Calculated properties

LaYO3(100) on BaSnO3(110) by r2SCAN+rVV10 => interface separation energy 2.80 J m-2, shortest interatomic distance across the interface 2.08 Å, interfacial dipole energy -0.706 eV
Cu(111) on NdGa2(0001) by r2SCAN+rVV10 => interface separation energy 2.84 J m-2, shortest interatomic distance across the interface 2.58 Å, work function of Cu minus that of NdGa2 0.726 eV
ScS(100) on YP(100) by r2SCAN+rVV10 => interface separation energy 0.742 J m-2, shortest interatomic distance across the interface 2.94 Å, work function of ScS minus that of YP -1.24 eV
P4/nmm SrHCl(001) on Fm-3m CaS(100) by r2SCAN+rVV10 => interface separation energy 0.726 J m-2, shortest interatomic distance across the interface 2.74 Å, interfacial dipole energy 0.854 eV
YZn(100) on LiF(100) by r2SCAN+rVV10 (remark: this method failed a lab check: work of separation) => interface separation energy 0.290 J m-2
Fm-3m RbCl(100) on Aea2 Si2CN4(100) by r2SCAN+rVV10 => interface separation energy 0.437 J m-2, shortest interatomic distance across the interface 2.17 Å, interfacial dipole energy -0.949 eV
R-3m PtCoO2(0001) on Fm-3m Li2Te(111) by r2SCAN+rVV10 (remark: this method failed a lab check: work of separation) => interface separation energy 1.97 J m-2
Ca(110) on hexagonal GaN(11-20) by r2SCAN+rVV10 (remark: this method failed a lab check: work of separation) => interface separation energy 2.04 J m-2
Mo(110) on WC-ended W2C(110) (ζ-Fe2N structure) by r2SCAN+rVV10 => work of interfacial separation per unit area 5.21 J m-2, W_ad (capped at 2γ_metal) 5.21 J m-2, equilibrium wetting angle θ_eq 57.0 deg, interlayer distance at the interface 1.55 Å
LuS(100) on MoP(0001) by r2SCAN+rVV10 => interface separation energy 3.16 J m-2, shortest interatomic distance across the interface 2.61 Å, work function of LuS minus that of MoP -3.39 eV
P63/mmc Sr(10-11) on Pnma NiGe(001), fit 2 by r2SCAN+rVV10 => interface separation energy 1.95 J m-2, shortest interatomic distance across the interface 2.82 Å, work function of Sr minus that of NiGe -1.99 eV
NaAlF4(010) on ScNbO4(110) by r2SCAN+rVV10 => interface separation energy 1.16 J m-2, shortest interatomic distance across the interface 2.25 Å, interfacial dipole energy -0.991 eV
HfB2(0001) on δ-NbN(100) by r2SCAN+rVV10 => interface separation energy 3.57 J m-2, shortest interatomic distance across the interface 2.22 Å, work function of HfB2 minus that of NbN 3.04 eV
LiBr(100) on Si(100) by r2SCAN+rVV10 => interface separation energy 0.406 J m-2, shortest interatomic distance across the interface 2.90 Å, interfacial dipole energy -0.170 eV
SrHCl(001) on LaAsTe(100), lattice match 3 by r2SCAN+rVV10 => interface separation energy 0.377 J m-2, shortest interatomic distance across the interface 2.86 Å, interfacial dipole energy 0.187 eV
Re(10-10) on δ-NbN(100) by r2SCAN+rVV10 => interface separation energy 3.32 J m-2, shortest interatomic distance across the interface 2.12 Å, work function of Re minus that of NbN 1.69 eV
Fm-3m Rh2P(110) on F-43m ZnS(110) by r2SCAN+rVV10 (remark: this method failed a lab check: work of separation) => interface separation energy 1.53 J m-2
cubic ZnS(110) on GdAlO3(001) by r2SCAN+rVV10 => interface separation energy 1.44 J m-2, shortest interatomic distance across the interface 2.00 Å, interfacial dipole energy 0.926 eV
CrCl3(0001) on Ca2Pt3O8(0001) by r2SCAN+rVV10 => interface separation energy 0.543 J m-2, shortest interatomic distance across the interface 3.03 Å, interfacial dipole energy 2.28 eV
WC(10-10) on TaAs2(20-1), lattice match 2 by r2SCAN+rVV10 => interface separation energy 2.65 J m-2, shortest interatomic distance across the interface 1.92 Å, work function of WC minus that of TaAs2 0.478 eV
RbF(100) on tetragonal HfO2(100), lattice match 2 by r2SCAN+rVV10 => interface separation energy 0.925 J m-2, shortest interatomic distance across the interface 2.10 Å, interfacial dipole energy -2.73 eV
Pt(110) on NbSi2(10-10), lattice match 2 by r2SCAN+rVV10 => interface separation energy 6.21 J m-2, shortest interatomic distance across the interface 2.41 Å, work function of Pt minus that of NbSi2 0.687 eV
Fm-3m Pt(111) on Fm-3m Li3Sb(111) by r2SCAN+rVV10 (remark: this method failed a lab check: work of separation) => interface separation energy 1.86 J m-2
BiOI(001) on SrWO4(001) by r2SCAN+rVV10 => interface separation energy 0.328 J m-2, shortest interatomic distance across the interface 3.35 Å, interfacial dipole energy -0.339 eV